Simulation summary

ordered CdSe<sub>0.5</sub>S<sub>0.5</sub> (space group P-4m2, #115) (2 + 2 superlattice) was studied in PET-OMat-S (machine-learned potential) (remark: doubtful: the k-mesh, or the interpolation on it, may be too coarse), where its direction-averaged lattice contribution to the thermal conductivity at 300 K equals 8.976 W/m-K, its lattice thermal conductivity parallel to c (300 K) equals 8.592 W/m-K and its average κ<sub>L</sub> at 300 K (isotopically pure) equals 9.202 W/m-K. β-sodium disulfide (space group P6<sub>3</sub>/mmc, #194) (+2% biaxial strain in the (0001) plane) was studied in GGA-PBEsol, where its out-of-plane strain ε<sub>⊥</sub> for the (0001) orientation equals -0.886 %. Within HSE, SnGe2 (space group P-3m1) (-1% biaxial strain in the (0001) plane) is found to have a theoretical energy band gap of 0.00 eV. InAl3AsBi3 (space group Amm2) was studied in HISS, where its theoretical energy band gap equals 0.46 eV. Within EAM (force field), CsCl-type AlPd (+1.2% biaxial strain in the (001) plane) (remark: without LO-TO splitting) is found to have a highest-frequency Γ mode without LO–TO splitting of 236 cm-1. Within r²SCAN, AgPdAl2 (space group Fm-3m) is found to have a ρ(300 K) of 7.0 μΩ-cm. HfLuN (space group P-6m2, #187) was studied in r2SCAN+SOC, where its electronic density of states near the Fermi level (within about 0.2 eV) equals 0.364 states/eV per atom. Sn<sub>3</sub>ScC<sub>3</sub>N (space group Pm, #6) was studied in DFT-LDA, where its cell volume per atom equals 15.0 Å3/atom. Zr<sub>2</sub>ScMgC (space group P4/mmm, #123) was studied in MS-B86bl, where its cell volume per atom equals 19.6 Å3/atom. ordered MoSi<sub>0.5</sub>Ge<sub>0.5</sub> (space group Amm2, #38) was studied in GGA-PBEsol, where its frequency of the lowest Γ-point optical mode (negative values denote imaginary frequencies) equals 141.1 cm-1, its electron-phonon coupling strength λ equals 0.302 and its electron mean free path λ (300 K) equals 6.561 nm. Within r²SCAN, NiCuMoTi<sub>3</sub> (space group I4/mmm, #139) (+2% biaxial strain in the (110) plane) is found to have a cell volume per atom of 14.7 Å3/atom. ZrHfNbN3 (space group P3m1) (-0.75% biaxial strain in the (0001) plane) was studied in r²SCAN, where its cell volume per atom equals 11.4 Å3/atom.